Calculated properties

formula & space group & functional & remark & heat of formation [eV per atom] \\
\hline
Sr2HfSnO6 & P4/m & LDA & doubtful: it includes the strain energy of another functional's geometry & -3.14 \\
AlIn$_{2}$P$_{3}$ & P$\bar{3}$m1, No. 164 & PET-OMat-S (machine-learned potential) & - & -0.08 \\
CaMgV2P4 & P4/mmm & GGA-PBE & - & -0.35 \\
WRuO$_{5}$ & P4/mmm, No. 123 & r²SCAN & doubtful: it includes the strain energy of another functional's geometry & -1.45 \\